Simulation summary

DFT (r2SCAN) gives monoclinic rubidium silver technetium oxide RbAgTc2O8 [C2/m] a cell volume per atom of 17 Å³ per atom.
r2SCAN+U predicts that tetragonal sodium barium uranium oxide NaBaUO4 [I4mm] has a cell volume per atom of 18 Å³ per atom.
DFT (r2SCAN) predicts that hexagonal Co3Ni3Pt intermetallic [P6_3/m] has a cell volume per atom of 11 Å³ per atom.
r2SCAN+rVV10 predicts that trigonal Cr2GeTe6 [P-31m] has a cell volume per atom of 26 Å³ per atom.